Simulation summary

compound & symmetry & theory & remark & density of states within about 0.4 eV of the Fermi level [states/eV per atom] \\
\hline
WPO$_{5}$ & C2/c, monoclinic & r²SCAN+D3(BJ)-ATM & doubtful: it relaxed to a cell whose proportions differ from the given one's by over 8% & 0.431 \\